Within r2SCAN+rVV10//rev-vdW-DF2, the reaction Ir(MeCp)(cod)* + O* → Ir(MeCp)* + cyclo[CH(O)CH2CH2CHCHCH2CH2CH]* on Ir(211) (cod: 1,5-cyclooctadiene) (remark: this method puts whole depositions too far uphill) is found to have a reaction energy with each species adsorbed separately of -0.55 eV.

the decomposition of surface-bound SiH2CH3 to surface-bound SiHCH3 and hydrogen adatom on Mo(110) was studied in RPBE//rev-vdW-DF2 (remark: not checked against measurements), where its reaction energy with each species adsorbed separately equals -0.37 eV.

Within RPBE//rev-vdW-DF2, the reaction Rh(cod)(Cp)* → Rh(Cp)* + cod* on Rh(211) (cod: 1,5-cyclooctadiene) (remark: this method puts whole depositions too far uphill) is found to have a reaction energy with each species adsorbed separately of -2.24 eV.

Within optB88-vdW//rev-vdW-DF2, the surface reaction cyclo[C(CH3)(SiCl3)CHCHCHCH](ads) → MeCp(ads) + SiCl3(ads) on PtSi(011) with Si termination (b < a < c setting) (remark: not checked against measurements) is found to have a reaction energy with each species adsorbed separately of -0.60 eV.

Within RPBE//r2SCAN+rVV10, the etch step (*O)3Si(CH3) + HCl(g) → (*O)2SiCl(CH3) + *OH (HCl breaking the Si-O back bond) on amorphous SiO2 with 4.1 Si-CH3 per nm² (at the Si that starts bonded to O at 1.62, O at 1.64, O at 1.67 and C at 1.85 Å, whose 1.62 Å bond breaks, 1.45 nm² cell) (remark: not checked against measurements; may include the release of crowding strain; one patch of a glass that a learned potential made; one site of one small amorphous model) is found to have an energy of the product state with respect to the non-interacting reactants of 0.73 eV.

*CH2CNC → *CH2C + *CN on the Al-terminated (100) facet of RuAl was studied in RPBE//rev-vdW-DF2 (remark: not checked against measurements), where its reaction energy with each species adsorbed separately equals -0.21 eV.

Within optB88-vdW//rev-vdW-DF2, the elementary step NH(ads) + O(ads) → OH(ads) + N(ads) on W(110) (remark: not checked against measurements) is found to have a reaction energy with each species adsorbed separately of 1.07 eV.

the decomposition of surface-bound CCHCCHCHO to surface-bound CCHCCHCO and hydrogen adatom on Ru(0001) was studied in rev-vdW-DF2 (remark: not checked against measurements), where its reaction energy with each species adsorbed separately equals -0.36 eV.

Within RPBE//rev-vdW-DF2, the reaction cyclo[CH(SiCl)CHCHCHCH]* → cyclo[CH(Si)CHCHCHCH]* + Cl* on Mo/Si-terminated tetragonal MoSi2(110) (remark: not checked against measurements) is found to have a reaction energy with each species adsorbed separately of -0.02 eV.

Within rev-vdW-DF2//r2SCAN+rVV10, the reaction O-H* + Hf(NMe2)4 → O-Hf(NMe2)3* + HNMe2 (Hf(NMe2)4 = tetrakis(dimethylamido)hafnium) at a full inhibitor layer of acetic acid (bound by AcOH + OH* → C2H3O2* + H2O; 3.4 per nm²), less one molecule per cell, on amorphous WO3 with 4.1 × 10¹⁴ OH/cm² (model of W native oxide) (A = 1.46 nm² per cell) (remark: not checked against measurements; its electronic state is in doubt; may be too low, as electrons probably enter the slab's coarsely sampled conduction band; one patch of a glass that a learned potential made) is found to have an E(separated products) − E(separated reactants) of -1.19 eV.

Within rev-vdW-DF2//r2SCAN+rVV10, the reaction AlMe2(OiPr) → C5H12AlO* + H* (by C-H scission, on the surface's metal atoms; AlMe2(OiPr) = isopropoxodimethylaluminium) on TiN (100), bare (A = 1.16 nm² per cell) (remark: not checked against measurements) is found to have a reaction energy before product desorption, relative to the separated reactants of -1.21 eV.

Within RPBE//rev-vdW-DF2, the reaction Ni(EtCp)2* → Ni(cyclo[C(CHCH3)CHCHCHCH])(EtCp)* + H* on Al/Ni-terminated NiAl(110) (remark: this method puts whole depositions too far uphill) is found to have a reaction energy with each species adsorbed separately of 1.04 eV.

The reaction O-H* + MoCl5 → O-MoCl4* + HCl at a full inhibitor layer of butylphosphonic acid (bound by BuPO3H2 + OH* → PC4H10O3* + H2O; 3.3 per nm²), less one molecule per cell, on a-HfO2 with an OH site density of 6.7 sites/nm² (A = 1.19 nm² per cell) was studied in rev-vdW-DF2//r2SCAN+rVV10 (remark: not checked against measurements; a product has no bond to the surface, and might desorb; one patch of a glass that a learned potential made; the separated products may be too high), where its E(separated products) − E(separated reactants) equals -0.77 eV.

the fragmentation of Ti(CH3CH(CH2)CH3)(CH3)Cl2 into Ti(CH3)Cl2 and CH3CH(CH2)CH3 (all adsorbed) on the aluminum-terminated (110) facet of Al3Ti was studied in RPBE//rev-vdW-DF2 (remark: this method puts whole depositions too far uphill), where its reaction energy with each species adsorbed separately equals -0.11 eV.

Within optB88-vdW//r2SCAN+rVV10, the reaction Cl* + BuSH → SBu* + HCl (BuSH = butanethiol) on Si(100)-2×1:Cl, with a single Cl on every dimer atom (A = 1.18 nm² per cell) (remark: not checked against measurements) is found to have a reaction energy before product desorption, relative to the separated reactants of 0.01 eV, an E(separated products) − E(separated reactants) of 0.01 eV and a ΔE_des (gaseous product) of 0.01 eV.

the reaction CN* → C* + N* on Si-terminated MnP-type RhSi(011) (axes b < a < c) was studied in optB88-vdW//rev-vdW-DF2 (remark: not checked against measurements), where its reaction energy with each species adsorbed separately equals 2.01 eV.

Within optB88-vdW//rev-vdW-DF2, the reaction CCCC* → 2 C2* on Si-terminated TaSi2(10-12) (remark: not checked against measurements) is found to have a reaction energy with each species adsorbed separately of 0.94 eV.

the reaction AlCpI* → AlI* + (Cp)* on Al/Rh-terminated RhAl(110) was studied in RPBE//rev-vdW-DF2 (remark: this method puts whole depositions too far uphill), where its reaction energy with each species adsorbed separately equals -0.12 eV.

Within r2SCAN+rVV10//rev-vdW-DF2, the reaction CoCp(CO)2* + O* → CoCp(CO)* + CO2* on Co(0001) (remark: this method puts whole depositions too far uphill; its magnetic state may differ from rev-vdW-DF2's) is found to have a reaction energy with each species adsorbed separately of 0.93 eV.

Within RPBE//rev-vdW-DF2, F atom transfer from adsorbed CF2CCHC(CF2)O to the Al-terminated θ-CuAl2(001) surface, leaving CFCCHC(CF2)O* (remark: not checked against measurements) is found to have a reaction energy with each species adsorbed separately of -1.94 eV.

Within rev-vdW-DF2//r2SCAN+rVV10, the reaction MoCl5 → MoCl4* + Cl* at a full inhibitor layer of HCOOH (bound by HCOOH + OH* → CHO2* + H2O; 4.5 per nm²), less one molecule per cell, on a-Al2O3 with an OH site density of 7.2 sites/nm² (A = 1.11 nm² per cell) (remark: not checked against measurements; one patch of a glass that a learned potential made; the slab has a lower form) is found to have a reaction energy before product desorption, relative to the separated reactants of 0.55 eV.

the reaction NH* + O* → OH* + N* on Al/Ir-terminated IrAl(110) was studied in r2SCAN+rVV10//rev-vdW-DF2 (remark: not checked against measurements), where its reaction energy with each species adsorbed separately equals 0.78 eV.

The reaction Si-H + H2O → Si-OH + H2 of one molecule with one Si-H bond in hydrogenated a-Si containing 10 atomic percent hydrogen (represented by H12Si108) (at one 1.5 Å bond picked for a low transition state, with the attacked Si bonded to H at 1.50, Si at 2.30, Si at 2.32 and Si at 2.32 Å, and the leaving H to 1 Si) was studied in r2SCAN on r2SCAN+rVV10 geometries (remark: the same calculation in r2SCAN+rVV10 missed its lab check on reaction energies; a learned potential made the glass; some cells of the glass have a lower form), where its overall reaction energy from the separated molecule and glass to the reacted glass and gaseous by-product (negative if exothermic) equals -0.68 eV.

The reaction Si-N + H2 → Si-H + H-N of one molecule with one Si-N bond in SiN:H (amorphous, H content 20 at.%, model Si44N62H26) (for cleavage of one 1.78 Å bond chosen for its low final-state energy, with attack on Si bound to 4 N and the leaving N bridging 3 Si at 124° and 124° to the cleaved bond) was studied in PBE0-D3(BJ) on r2SCAN+rVV10 geometries (remark: the same calculation in r2SCAN+rVV10 missed its lab check on reaction energies; the glass is a bond-switching model), where its ΔrE relative to the infinitely separated molecule and glass, negative if exoergic equals -0.91 eV.